a-SiO2 terminated by OSi(CH3)3 (2.1 nm⁻²) and OH (2.1 nm⁻²), surface O atom (bonded to H and Si, and to Hf of the adsorbate; donating an H bond to O; 2.7 Å below the adsorbate-free surface's top heavy atom; one of 2 alike) beside intact adsorbed HfBr4, at a coverage of 0.69/nm² / r2SCAN ΔSCF on r2SCAN+rVV10 geometries (remark: its lab check passed, but had no case like this; one small patch, and a learned potential made the glass; the surface is metastable, as it has a lower form) / O 1s BE (vs. E_vac of the adsorbate-free surface, one-point calibration to experiment): 538.13 eV / ΔE_B(O 1s) relative to the substrate line: 0.55 eV / ΔBE_initial(O 1s) vs. substrate peak: 0.54 eV / final-state term of ΔE_B(O 1s) relative to the substrate peak: 0.01 eV
clean In0.5Ga0.5As(110) slab, O atom (bonded to O, and to As of the surface) of intact adsorbed O2, at a coverage of 0.69/nm² / r2SCAN ΔSCF on r2SCAN+rVV10 geometries (remark: its lab check passed, but had no case like this; the alloy is an ordered stand-in; a bond of the surface opens; less sure, as electrons probably drifted into a level that the hole pulls down) / O 1s BE (vs. E_vac of the adsorbate-free surface, one-point calibration to experiment): 536.51 eV
clean (0001) surface of β-Si3N4, O atom (bonded to H and C, and to Si of the surface; donating an H bond to O) of intact adsorbed hexafluoroacetylacetone (enol), at a coverage of 0.67/nm² / PBEsol ΔSCF on r2SCAN+rVV10 geometries (remark: its lab check passed, but had no case like this; the surface is metastable, as it has a lower form; at best metastable, as a reacted form is lower) / O 1s BE (vs. E_vac of the adsorbate-free surface, one-point calibration to experiment): 540.00 eV
hydroxylated α-Al2O3(0001) surface with 15.3 bridging OH groups per nm², surface O atom (bonded to 2 Al, and to Sb of the adsorbate; accepting an H bond from O; level with the adsorbate-free surface's top heavy atom) beside the adsorbed product of the step O-H* + Sb(OEt)3 → O-Sb(OEt)2* + EtOH, at a coverage of 0.73/nm² / PBEsol ΔSCF on r2SCAN+rVV10 geometries (remark: its lab check passed, but had no case like this; the product may have lower forms; less sure, as electrons probably drifted into a level that the hole pulls down) / O 1s BE (vs. E_vac of the adsorbate-free surface, one-point calibration to experiment): 534.56 eV / ΔE_B(O 1s) relative to the substrate line: 0.22 eV
β-phase Ga2O3 (010) facet with a hydroxyl layer of 5.8 terminally bound and 5.8 bridge-bonded OH per nm², surface O atom (bonded to 2 Ga; accepting an H bond from N; 1.8 Å below the adsorbate-free surface's top heavy atom; one of 2 alike) beside reacted Hf(NMe2)4 (turned into C8H26HfN4 (with H2 from the slab, on O)), at a coverage of 0.73/nm² / r2SCAN ΔSCF on r2SCAN+rVV10 geometries (remark: its lab check passed, but had no case like this; other products may be lower) / O 1s BE (vs. E_vac of the adsorbate-free surface, one-point calibration to experiment): 534.64 eV / ΔE_B(O 1s) relative to the substrate line: -1.10 eV / ΔBE_initial(O 1s) vs. substrate peak: -1.02 eV / final-state term of ΔE_B(O 1s) relative to the substrate peak: -0.08 eV
hydroxylated monoclinic ZrO2(-111), with 4.5 bridging OH per nm², surface O atom (bonded to 3 Zr, and to Al of the adsorbate; 0.8 Å below the adsorbate-free surface's top heavy atom) beside intact adsorbed AlCl3, coverage 0.75 per nm² / PBEsol ΔSCF on r2SCAN+rVV10 geometries (remark: its lab check passed, but had no case like this; a bond of the surface opens) / O 1s BE (vs. E_vac of the adsorbate-free surface, one-point calibration to experiment): 534.98 eV / ΔE_B(O 1s) relative to the substrate line: 0.15 eV
clean GaN(10-10) slab, O atom (in O4Ru; bonded to Ru, and to 2 Ga of the surface) of reacted RuO4 (split into O3Ru (on Ga and N) and O (on Ga)), at a coverage of 1.01/nm² / HSE06 ΔSCF on r2SCAN+rVV10 geometries (remark: its lab check passed, but had no case like this; other products may be lower; less sure, as electrons probably drifted into a level that the hole pulls down) / O 1s BE (vs. E_vac of the adsorbate-free surface, one-point calibration to experiment): 534.58 eV
(0001) face of ruthenium with 25% of its hcp hollows filled by oxygen in a 2×2 superstructure, surface O atom (bonded to Ru, and to W of the adsorbate; 0.9 Å above the adsorbate-free surface's top heavy atom) beside the adsorbed product of the step WF6 → WF5* + F*, at a coverage of 0.99/nm² / r2SCAN ΔSCF on r2SCAN+rVV10 geometries (remark: its lab check passed, but had no case like this; the product may have lower forms) / binding energy of the O 1s photoemission line (zero at the Fermi level, calibrated using one measured line): 530.77 eV
hydroxylated wurtzite ZnO(0001) with a bridging OH density of 5.6 × 10¹⁴ cm⁻², O atom (in HOZn; bonded to H and Zn, and to Zn of the surface) of the adsorbed product of the step O-ZnMe* + H2O → O-Zn(OH)* + CH4 (earlier: ZnMe2 binds at O-H and loses Me as CH4), at a coverage of 0.92/nm² / HSE06 ΔSCF on r2SCAN+rVV10 geometries (remark: its lab check passed, but had no case like this; the slab has an unscreened polarization field; the slab's own field lowers the top's lines by roughly 0.2 eV against the substrate's; the product may have lower forms) / O 1s BE (vs. E_vac of the adsorbate-free surface, one-point calibration to experiment): 534.69 eV / ΔE_B(O 1s) relative to the substrate line: 1.57 eV
clean (001) face of HfO2 in the monoclinic phase, surface O atom (bonded to 2 Hf, and to Si of the adsorbate; 0.1 Å above the adsorbate-free surface's top heavy atom) beside reacted Si(OEt)4 (split into C6H15O3Si (on Hf and O) and C2H5O (on Hf)), at a coverage of 0.95/nm² / PBEsol ΔSCF on r2SCAN+rVV10 geometries (remark: its lab check passed, but had no case like this; the surface is metastable, as it has a lower form; other products may be lower) / O 1s BE (vs. E_vac of the adsorbate-free surface, one-point calibration to experiment): 537.39 eV / ΔE_B(O 1s) relative to the substrate line: 1.21 eV
Mo(110)/m-HfO2(010)/Mo(110) stack with 5.6 extra O atoms per nm², O atom (bonded to 4 Hf at 2.12 to 2.21 Å; 2.6 Å from the defect's centre; 4.2 Å into the monoclinic HfO2(010) from the electrode's outer plane) at N on O's site (4.5 Å into the monoclinic HfO2(010) from the electrode's outer plane) in a stack / r2SCAN ΔSCF (remark: atoms' shifts narrowly missed their lab check; one small model of the interface; the oxide's binding energies are probably too high) / O 1s CEBE (zero at E_F, scale calibrated to one measured line): 531.18 eV
hydroxylated bixbyite In2O3(111) surface with 3.4 bridging OH groups per nm², surface O atom (bonded to H and In, and to Ga of the adsorbate; 0.7 Å above the adsorbate-free surface's top heavy atom) beside the adsorbed product of the step O-H* + GaMe3 → O-GaMe2* + CH4, at a coverage of 0.56/nm² / PBEsol ΔSCF on r2SCAN+rVV10 geometries (remark: its lab check passed, but had no case like this; the product may have lower forms) / O 1s BE (vs. E_vac of the adsorbate-free surface, one-point calibration to experiment): 535.93 eV / ΔE_B(O 1s) relative to the substrate line: 1.87 eV
Mo(110), with half a layer of O in threefold hollows (2×1), O atom (bonded to Mo, and to 3 Mo of the surface) of intact adsorbed MoOCl4, coverage 0.89 per nm² / PBEsol ΔSCF on r2SCAN+rVV10 geometries (remark: its lab check passed, but had no case like this; partly dissociated, with a bond stretched by over 18%; at best metastable, as a reacted form is lower) / binding energy of the O 1s photoemission line (zero at the Fermi level, calibrated using one measured line): 531.00 eV
bare θ-TaN(0001), ending in Ta, O atom (in C3H7O; bonded to C, and to 3 Ta of the surface) of reacted iPrOH (split into C3H7O (on Ta) and H (on Ta)), at a coverage of 1.12/nm² / r2SCAN ΔSCF on r2SCAN+rVV10 geometries (remark: its lab check passed, but had no case like this; the surface is metastable, as it has a lower form; other products may be lower) / binding energy of the O 1s photoemission line (zero at the Fermi level, calibrated using one measured line): 532.45 eV
GaAs(110), with one OH on each top Ga and one H on each top As, surface O atom (bonded to Ga, and to Si of the adsorbate; level with the adsorbate-free surface's top heavy atom) beside the adsorbed product of the step O-H* + Si2Cl6 → O-Si(SiCl3)Cl2* + HCl (SiCl3 = trichlorosilyl), coverage 0.74 per nm² / r2SCAN ΔSCF on r2SCAN+rVV10 geometries (remark: its lab check passed, but had no case like this; the surface is metastable, as it has a lower form; the product may have lower forms) / O 1s BE (vs. E_vac of the adsorbate-free surface, one-point calibration to experiment): 535.91 eV
dimerized Ge(100) (2×1) fully covered by OH/H pairs, one per dimer, with the OH groups in line along one side of the row, O atom (in CHO; bonded to C, and to Ge of the surface) of reacted CO (turned into CHO2 (with OH from the slab, on Ge)), at a coverage of 0.78/nm² / HSE06 ΔSCF on r2SCAN+rVV10 geometries (remark: other products may be lower) / O 1s BE (vs. E_vac of the adsorbate-free surface, one-point calibration to experiment): 537.12 eV
clean AlN(10-10) slab, O atom (bonded to C, and to Al of the surface; O-C 1.33 Å, O-surface Al 1.77 Å; one of 2 alike) of intact adsorbed W(CO)6, at a coverage of 1.08/nm² / r2SCAN ΔSCF on r2SCAN+rVV10 geometries (remark: its lab check passed, but had no case like this; at best metastable, as a reacted form is lower; a bond of the surface opens) / O 1s BE (vs. E_vac of the adsorbate-free surface, one-point calibration to experiment): 535.99 eV
clean Pt(111), O atom (in C12H9Co2O6; bonded to C; O-C 1.17 Å; one of 4 alike) of reacted dicobalt hexacarbonyl tert-butylacetylene (split into C12H9Co2O6 (on Pt) and H (on Pt)), at a coverage of 0.94/nm² / RPBE ΔSCF on r2SCAN+rVV10 geometries (remark: its lab check passed, but had no case like this; other products may be lower) / binding energy of the O 1s photoemission line (zero at the Fermi level, calibrated using one measured line): 531.01 eV
m-phase HfO2(010) film between TiN(001) contacts, O atom (bonded to 1 Al at 1.77 Å, 1 Hf at 1.99 Å and 1 Ti at 2.04 Å; bonded to the added Al; 2.0 Å into the monoclinic HfO2(010) from the electrode's outer plane) at Al on Hf's site (3.3 Å into the monoclinic HfO2(010) from the electrode's outer plane) in a stack / LAK ΔSCF on r2SCAN geometries (remark: atoms' shifts narrowly missed their lab check; one small model of the interface; the stack has a lower, rebuilt form; the oxide's binding energies are probably too high) / O 1s CEBE (zero at E_F, scale calibrated to one measured line): 530.80 eV
clean Cu2O(111) slab, O atom (bonded to C; accepting an H bond from O) of intact adsorbed hexafluoroacetylacetone (enol), at a coverage of 0.81/nm² / HSE06 ΔSCF on r2SCAN+rVV10 geometries (remark: its lab check passed, but had no case like this; another termination may be more stable; the surface is metastable, as it has a lower form; includes a rearrangement of the slab; at best metastable, as a reacted form is lower; less sure, as electrons probably drifted into a level that the hole pulls down) / O 1s BE (vs. E_vac of the adsorbate-free surface, one-point calibration to experiment): 536.25 eV / ΔE_B(O 1s) relative to the substrate line: 0.58 eV
(0001)-oriented hexagonal La2O3 with a hydroxylated surface carrying 10.0 OH sites per nm², surface O atom (bonded to 3 La, and to Al of the adsorbate; 0.7 Å below the adsorbate-free surface's top heavy atom) beside the adsorbed product of the step O-H* + AlMe2Cl → O-AlMeCl* + CH4, at a coverage of 0.83/nm² / PBEsol ΔSCF on r2SCAN+rVV10 geometries (remark: its lab check passed, but had no case like this; one of several forms of this termination; the surface is metastable, as it has a lower form; the product may have lower forms; a little less sure, as it converged slowly) / O 1s BE (vs. E_vac of the adsorbate-free surface, one-point calibration to experiment): 533.06 eV
amorphous Ta2O5 with 4.7 OH per nm², surface O atom (bonded to Ta; accepting an H bond from N; 0.4 Å below the adsorbate-free surface's top heavy atom) beside the adsorbed product of the step O-Zr(NMe2)3* + H2O → O-Zr(NMe2)2(OH)* + HNMe2 (earlier: Zr(NMe2)4 binds at O-H and loses NMe2 as HNMe2), coverage 0.79 per nm² / PBEsol ΔSCF on r2SCAN+rVV10 geometries (remark: its lab check passed, but had no case like this; one small patch, and a learned potential made the glass; the surface is metastable, as it has a lower form; one NMe2 had taken a further hydrogen beforehand, which the equation doesn't show; the product may have lower forms) / O 1s BE (vs. E_vac of the adsorbate-free surface, one-point calibration to experiment): 534.48 eV / ΔE_B(O 1s) relative to the substrate line: -0.86 eV
hydroxylated anatase TiO2(001) at a terminal OH coverage of 4.7 nm⁻², surface O atom (bonded to 2 Ti, and to Hf of the adsorbate; 1.1 Å below the adsorbate-free surface's top heavy atom) beside intact adsorbed HfCl4, at a coverage of 0.78/nm² / HSE06 ΔSCF on r2SCAN+rVV10 geometries (remark: its lab check passed, but had no case like this; the real surface's full reconstruction is left out) / O 1s BE (vs. E_vac of the adsorbate-free surface, one-point calibration to experiment): 535.97 eV / ΔE_B(O 1s) relative to the substrate line: 0.21 eV
amorphous Al2O3 between TaN(001) electrodes, O atom (bonded to 4 Al at 1.87 to 2.10 Å; 5.4 Å into the amorphous Al2O3 from the electrode's outer plane) in a stack / LAK ΔSCF on r2SCAN geometries (remark: atoms' shifts narrowly missed their lab check; one small model of the interface; the stack has a lower, rebuilt form; the oxide's binding energies are probably too high) / O 1s CEBE (zero at E_F, scale calibrated to one measured line): 532.74 eV